DFT results

Crystal, Space group, Case, Functional, Remark, Result, observed
MnTi₂S₄, C2/m, -, PBEsol+DMFT, -, long-time d-shell moment in the paramagnet (maximum over sites) 4.141 μB; maximum short-time (τ = 0) d-shell moment 4.223 μB, -
(110) Sr₂OTe surface, Cmcm, 4.1 Å thin film, MS-B86bl, -, IP 3.75 eV, -
Ti₂MoMn₃, P4/mmm, -, PET-OMat-S (machine-learned potential), -, minimum optical phonon frequency ω_min at the Γ point (imaginary modes negative) 104.3 cm^-1, -
(10-10) Pd₆SiSb₂ surface, P-62m, 6.0 Å thin film, DFT (LDA), -, work function φ 4.89 eV, -
Ga6N2P3As, P3m1, "neutral P vacancy (site 1 of 3), 36-atom cell", DFT (r2SCAN), -, average outward displacement of the defect's nearest neighbors -0.251 Å; largest host-atom relaxation distance 0.271 Å, -
epsilon-InSe, -, "Au(Se) (site 1 of 2), 1 of 16 replaced", rVV10, "doubtful: the moment doesn't fit the electron count, so bands are partly filled on this k-mesh", M_tot per cell 0.778 μB; highest spin moment of any atom 0.081 μB, -
AgSnGeSe₄, C2, -, MACE-MPA-0 (machine-learned potential), -, mean atomic volume 29.1 Å³/atom, -
Na₂LaBiTe₄, P2/m, "neutral Biᵢ, 32-atom supercell", DD-r²SCANH, doubtful, computed largest spacing between adjacent energy levels near the Fermi level 0.767 eV, -
Sn₅Te₆, C2/m, -, v2-sregTM, -, average DOS within approximately ±0.4 eV of the Fermi level 0.490 states/eV per atom, -
(311) CaF2-type NiSi₂ surface, -, 14.6 Å thin film, hybrid DFT (HSE06), doubtful: it includes the strain energy of another functional's geometry, surface formation energy 1.31 J/m2, -
Hf₂Ta₄SiGe₃, Amm2, -, DFT (r2SCAN), -, K_0 188 GPa, -
Fe2Pt5Ni5, C2/m, "neutral Ni vacancy (next to 4 Ni and 8 Pt), 36-atom cell, from the pure elements", DFT (r2SCAN), -, ΔE_f 1.27 eV, -
(11-20) CoAg₂Cu₃ surface, P-3m1, 8.0 Å thin film, DFT (PBEsol), -, work function φ 4.40 eV, -
Ca₅Ag₄Zn, P4/mmm, -, MACE-MPA-0 (machine-learned potential), -, mean atomic volume 25.7 Å³/atom, -
(100) IrBiSe surface, P2₁/c, 12.7 Å thin film, DFT (PBEsol), -, computed bandgap energy 0.00 eV, -
(11-20) α-Fe₂O₃ surface, R-3c, 4.7 Å thin film, HSEsol, -, computed bandgap energy 0.72 eV, "bulk Fe2O3 (α, corundum type, R-3c): band gap 2.1 eV"